Simulation summary

- KGaSe<sub>2</sub> [C2/c, monoclinic]: r2SCAN+rVV10 mean electron mass 0.93 m_e